formula & space group & system & theory & remark & electron effective mass [electron masses] & experimental value \\
\hline
HfSiO$_{4}$ & P-4m2, No. 115 & - & PBE & - & 0.34 & - \\
MgZn$_{4}$O$_{5}$ & Imm2, No. 44 & [010] axis strained by +2.4%, remaining dimensions unchanged & PBEsol & - & 0.18 & - \\
AlTaO4 & P21 & - & LDA & - & 2.22 & - \\
GaAlP$_{2}$ & Cm, No. 8 & uniaxial [010] strain of +1.2% & PBEsol+D3(BJ) & doubtful & 0.33 & - \\
CuHFCl & R3m, No. 160 & +1% (0001) biaxial strain & r2SCAN+D4 & - & 0.39 & - \\
Zn$_{2}$HfSnO$_{6}$ & R3, No. 146 & - & PBEsol & - & 0.29 & - \\
YIn2Ga9N12 & P1 & +3% biaxial strain in the (010) plane & PBE & - & 0.11 & - \\
CdHgZn2S4 & P3m1 & - & r2SCAN+D3(BJ) & - & 0.14 & - \\
monoclinic HfO$_{2}$ & - & at a pressure of 6 GPa & GLLB-SC & - & 1.31 & - \\
Si$_{2}$GeO$_{6}$ & C222, No. 21 & +2% (001) biaxial strain & LDA & - & 0.54 & - \\
LuTaO4 & P21 & - & PBEsol & - & 1.72 & - \\
Al3PAs2 & Cmc21 & +3% uniaxial strain along [010] & RPBE & - & 0.33 & - \\
K4CuAgP2 & C2/m & +1.5% biaxial strain in the (100) plane & PBE & - & 0.41 & - \\
Al4PSb3 & Amm2 & - & PBEsol+D3 & doubtful: the gap is so narrow that the bands may be inverted & 0.12 & - \\
monoclinic WO3 & P21/c & at 4 GPa & PBE & - & 0.54 & WO3 (P21/c) at ambient pressure: electron mass = 0.9 m_e (298 K, approximate value) \\
CdLaScO$_{4}$ & I4mm, No. 107 & - & mBJ & - & 1.36 & - \\
Li$_{3}$TaO$_{4}$ & Pmn2$_{1}$, No. 31 & uniaxial [001] strain of +1% & PBEsol & - & 0.67 & - \\
anti-Ruddlesden-Popper Sr4P2O & I4/mmm & +4.5% biaxial strain in the (001) plane & LDA & - & 0.31 & - \\
ZrTi3O8 & Cm & - & PBEsol & doubtful & 2.15 & - \\
KFeCr$_{2}$O$_{8}$ & C2/m, No. 12 & -1% (001) biaxial strain & PBE & doubtful & 1.09 & - \\
Cs$_{2}$Pb$_{2}$Br$_{3}$I$_{3}$ & Cmmm, No. 65 & - & PBE & - & 0.16 & - \\
monoclinic ZnWO$_{4}$ & - & -1% (100) biaxial strain & PBE & doubtful & 1.31 & - \\
CuGaSSe & Cc & +2.4% biaxial strain in the (100) plane & PBE & doubtful: the gap is so narrow that the bands may be inverted & 0.08 & - \\
K$_{2}$LiLuCl$_{6}$ & R-3m, No. 166 & - & WC & - & 0.82 & - \\
W2SSe3 & P3m1 & -3.6% biaxial strain in the (0001) plane & GFN1-xTB (tight binding) & doubtful: it relaxed to a cell whose proportions differ from the given one's by over 8% & 0.43 & - \\
PbHfTa$_{2}$Se$_{8}$ & Cm, No. 8 & - & PBE & - & 0.37 & - \\
NaOH & Pbcm, No. 57 & +1.5% biaxial (010) strain at constant perpendicular cell length & PBEsol & - & 0.43 & - \\
MgSiAs$_{2}$ & Pna2$_{1}$, No. 33 & - & PBE+D3(BJ) & - & 0.40 & - \\
PbF2 & P41212 & - & r2SCAN & - & 0.71 & - \\
Ge$_{2}$SiN$_{4}$ & Cc, No. 9 & at a pressure of 16 GPa & PBE+D3(BJ) & - & 0.39 & - \\
Mg$_{5}$ZnO$_{6}$ & C2/m, No. 12 & - & PBE & - & 0.33 & - \\
HfZr$_{2}$O$_{6}$ & C2, No. 5 & - & revPBE & - & 0.61 & - \\